First-principles data

Ru substituting for Co at the coincidence interface of Si-terminated CoSi2(111) with Si-terminated 3C-SiC(111), one solute atom per 1.10 nm², matched at 9:13 surface cells, rotated by 13.9°, SiC strained by 1.5% and 1.5% by GGA-PBEsol (remark: the same calculation in r2SCAN missed its lab check; an idealized interface, with no sites tried inside the SiC; includes a transfer of charge that parted faces wouldn't have) -> Rice-Wang change in the work of separation per solute atom (negative if embrittling) (solute on the SiC fracture surface) 1.78 eV
dicobalt hexacarbonyl tert-butylacetylene adsorbed on Si(111), with one Cl on each top Si atom, coverage 0.87 per nm², intact by r2SCAN+rVV10 -> net Bader charge on the adsorbate -0.01 e, vacuum level shift on adsorption 0.31 eV
amorphous GaZnO_x (Ga/Zn = 2/1), O atom (neighbours Ga at 1.84 Å (which has 4 O), Ga at 1.87 Å (3 O), Zn at 1.95 Å (4 O); 2.62 Å from the defect) at an O vacancy holding two H (charge 0; as two H on metals; the missing O was bonded to 2 Ga and 1 Zn; nearest metals Ga at 1.7 Å, Ga at 1.9 Å, Zn at 2.0 Å, Zn at 3.0 Å and Ga at 3.1 Å) by r²SCAN (remark: not checked against measurements; a learned potential made the glass; with the core hole its sign may differ) -> initial-state O 1s binding-energy shift (relative to its element's mean in the defect-free film) -0.03 eV, initial-state O 1s binding-energy shift (relative to the same atom without the defect) -0.53 eV
amorphous InGaO_x (In/Ga = 1/2), H atom (of a hydroxyl; nearest O at 0.979 and 2.14 Å; its O has Ga at 1.90 Å (which has 4 O), Ga at 1.94 Å (4 O)) at interstitial H (charge +1; as a hydroxyl; nearest metals Ga at 2.4 Å, Ga at 2.4 Å, Ga at 3.0 Å, Ga at 3.1 Å and In at 3.4 Å) by LAK on r2SCAN geometries (remark: such values missed their lab check, which had only other elements; a learned potential made the glass) -> quadrupole coupling C_Q of ²H 0.254 MHz, field-gradient asymmetry η 0.13
Ti occupying W sites at the coincidence-lattice interface of tetragonal WSi₂(110) against N-terminated TiN(111), one solute atom per 0.71 nm², matched at 4:9 surface cells, rotated by 0.2°, TiN strained by 1.2% and 0.4% by r²SCAN (remark: this method missed its lab check; an idealized interface, with no sites tried inside the TiN; the fracture surfaces are metastable) -> Rice-Wang change in the work of separation per solute atom (negative if embrittling) (solute on the TiN fracture surface) -1.58 eV, change in the work of separation per area (solute on the TiN fracture surface) -0.36 J/m²
WN (Pm-3m), Br trapped at a vacancy of N, Br next to 4 W and 8 N by r2SCAN+rVV10 on rescaled r2SCAN geometries (remark: not checked against measurements; the lowest interstitial has a host atom off its site, which may take a high barrier to reach; in the undisturbed crystal it would dissolve less, bind to vacancies much more strongly and perhaps move faster; the small cell strains the interstitial, raising its energy; the small cell strains the trapped impurity, raising its energy) -> binding energy of interstitial Br to the vacancy (positive if they attract, without zero-point energy) 2.97 eV, binding energy of interstitial Br to the vacancy (positive if they attract, with zero-point energy from r2SCAN) 2.97 eV
N1 Ta2 (P-31m, No. 162), K diffusion via vacancies, on Ta's site, paired with a vacancy of Ta by r²SCAN (remark: this method missed its lab check) -> activation energy of diffusion at a fixed vacancy concentration 3.53 eV
borosilicate glass with four B to 15 Si (modelled as Si30B8O72), reaction B-O + HCl → B-Cl + H-O of one molecule with one B-O bond, at one 1.37 Å bond picked as typical, with the attacked B bonded to 3 O, and the leaving O to 1 B and 1 Si at an angle of 131° to the bond by r2SCAN on r2SCAN+rVV10 geometries (remark: the same calculation in r2SCAN+rVV10 missed its lab check on reaction energies; the glass is a bond-switching model) -> reaction energy (from the free gas and the empty glass, negative if favourable) 0.76 eV
gas-phase reaction Ta(CH₃)₃Cl₂ + HBr → Ta(CH₃)₃BrCl + HCl by ωB97X-D3(BJ) -> H-Cl distance (new bond in the second product) 1.28 Å, H-Cl Mayer bond order (new bond in the second product) 0.99
gaseous Rh(MeCp)(C2H4), name: (ethylene)(methylcyclopentadienyl)rhodium by G0W0@ωB97X-D3(BJ)//ωB97X-D3(BJ) (remark: not checked against measurements) -> binding energy of occupied level 19 (counted from the highest, with levels of like energy grouped) 21.4 eV, binding energy of occupied level 20 (counted from the highest, with levels of like energy grouped) 22.7 eV, binding energy of occupied level 21 (counted from the highest, with levels of like energy grouped) 23.3 eV, binding energy of occupied level 22 (counted from the highest, with levels of like energy grouped) 24.0 eV, binding energy of occupied level 23 (counted from the highest, with levels of like energy grouped) 27.0 eV
Si1 Ti1 (Pnma, No. 62), Pt diffusion via vacancies, on Ti's site, paired with a vacancy of Ti, axes b < c < a, rich limits set by the pure elements or spontaneous vacancies, ignoring other compounds by PBEsol on r2SCAN geometries (remark: the same calculation in r2SCAN missed its lab check; diffusion in real samples may be far faster) -> activation energy of diffusion with equilibrium vacancies (Ti-rich) 6.23 eV, activation energy of diffusion with equilibrium vacancies (Si-rich) 4.52 eV
adsorbate-free W(110), surface W atom (bonded to 10 W, and to Al of the adsorbate; level with the adsorbate-free surface's top heavy atom) beside intact adsorbed AlMe2(OiPr), coverage 0.88 per nm² by r2SCAN on r2SCAN+rVV10 geometries (remark: at best metastable, as a reacted form is lower) -> Bader charge of W (ground state) -0.44 e, Bader charge of W (with the core hole, counting its charge) -1.03 e